Calculated properties

With GGA-PBE, we obtain for PrSiB3 (space group I-4m2) (no spin) a modulus of rigidity of 84 GPa and a modulus of elasticity in tension of 209 GPa. Calculations on Li3B2O4F (space group Ibam) with r²SCAN yield a heat of formation of -2.63 eV/atom. Calculations on Ta3Re (space group Pm-3n) with r²SCAN yield a modulus of rigidity of 74 GPa and a modulus of elasticity in tension of 202 GPa. With HSE, we obtain for CuNiTe2O8 (space group P21/c) an average volume per atom of 11.0 Å³/atom. Calculations on ClO2F (space group Cm) with r²SCAN+rVV10 yield a heat of formation of -0.29 eV/atom. With HSEsol, we obtain for LiBiSe2 (space group P-3m1) a heat of formation of -0.76 eV/atom. Calculations on TiTaB6 (space group Cm) with r²SCAN yield a density ρ of 7.32 g/cm³, an energy relative to competing phases of 101 meV per atom, a cohesion energy of 6.84 eV/atom and a DOS at E_F of 0.28 per eV per atom. With r²SCAN, we obtain for CrRuO4 (space group Cmmm) an average volume per atom of 10.1 Å³/atom.